Simulation summary

| formula | symmetry | case | theory | density of states within about 0.2 eV of the Fermi level [states/eV per atom] |
|---|---|---|---|---|
| TiNi4 | I4/m | (110)-oriented surface, 11.9 Å thick | DFT (LDA) | 1.173 |